Computed values

Calculations on a Cd dopant on an Au site (CdAu) in SrAuSi3 in I4mm, no. 107 (biaxially strained by +0.75% in the ordered crystal's own (001) plane, 1 out of 9) with optB86b-vdW yield a density of states within about 0.4 eV of the Fermi energy of 0.249 states/eV per atom.

With rev-vdW-DF2, we obtain for a free-standing 2D crystal of MoSeTe in Cm, no. 8 (1-layer-thick film) a heat of formation of -0.36 eV per atom.

Calculations on a neutral P interstitial in Al3InPAs3 in Pm (32-atom cell) with DFT (PBEsol) yield a greatest distance moved by any host atom of 1.145 Å.

With DFT (LDA), we obtain for Ti3Ag in Imm2 (remark: doubtful: it includes the strain energy of another functional's geometry) a heat of formation of 0.08 eV per atom.

Calculations on an Al dopant on a Si site (AlSi) (next to 4 Ge, 2 Si, 4 Ti and 2 W) in WTi3Si3Ge in Pm, no. 6 (16.7% Al doping) with DFT (PBE) yield a density of states within about 0.4 eV of the Fermi energy of 0.589 states/eV per atom.

Calculations on InGaAlAs3 in Pmm2 with RPBE (remark: doubtful: it includes the strain energy of another functional's geometry) yield a heat of formation of -0.32 eV per atom.

Calculations on the (100) face of Pt2GeSi in Pmn21, no. 31 (5.4-Å-thick slab) with revPBE (remark: doubtful: it includes the strain energy of another functional's geometry) yield a surface energy per unit area of 1.23 J m⁻².

With DFT (PBE), we obtain for Pb2ZrTiO6 in P4mm, no. 99 an a-axis lattice constant of 5.663 Å and a unit-cell parameter c of 4.462 Å.

In the lab, the (001) surface of Nb (Im-3m) shows a work function of 4.02 eV (bcc, single crystal, (001) face). With DFT (LDA), we obtain for the (001) face of Nb in Im-3m, no. 229 (4.9-Å-thick slab) an electron work function of 3.95 eV.

Calculations on a sheet of SnGeSe2 in Pmc21 (1 layer) with DFT (LDA) (remark: doubtful: it includes the strain energy of another functional's geometry) yield a heat of formation of -0.17 eV per atom.

With r2SCAN+D3(BJ), we obtain for the (110) face of Li2ClF in P4/mmm, no. 123 (7.1-Å-thick slab) (remark: doubtful: the cells may differ in a second way, such as a distortion that only some of them made, so their differences needn't come from the stated change) a calculated band gap of 7.06 eV.

With DFT (LDA), we obtain for a free-standing 2D crystal of BN in Fmm2, no. 42 (number of layers: 4) an electron effective mass m* of 0.41 mₑ.